First-principles data

At the MS-PBEl level, Sc6RuTe2 [P-62m] (remark: doubtful: the cells may differ in a second way, such as a distortion that only some of them made, so their differences needn't come from the stated change) shows a N(E) within ~0.2 eV of EF of 0.999 states/eV per atom. At the v2-sregTM level, SrAgCl6 [R-3m] shows a N(E) within ~0.2 eV of EF of 0.277 states/eV per atom.